Calculated properties

Compound	System	Functional	Remark	Segregation energy from an interstitial site in bulk CoSi2 (negative if bound) (most stable site) [eV]
interstitial O at the coincidence interface of Si-terminated CoSi2(111) with β-Si3N4(0001)	interfacial solute density of one atom per 0.49 nm², 4:1 surface cells in coincidence at 0°, Si$_{3}$N$_{4}$ side strained by -1.2% and -1.2%	RPBE	not checked against measurements; an idealized interface, with no sites tried inside the Si3N4	-2.17